We ran r2SCAN on r2SCAN+rVV10 geometries on a surface W atom (bonded to 10 W, and to Cl and Ta of the adsorbate; 0.1 Å above the adsorbate-free surface's top heavy atom; one of 3 alike) beside reacted TaCl5 (split into Cl4Ta (on W) and Cl (on W)) on bare W(110) slab (adsorbate coverage of 0.88 per nm²) (remark: other products may be lower) and found that its net Bader charge of the tungsten atom in the ground state is 0.23 e, its Q_Bader of W (final state, incl. core-hole charge) is -0.37 e and its initial-state W 4f7/2 CLS range over like atoms (max − min) is 0.13 eV.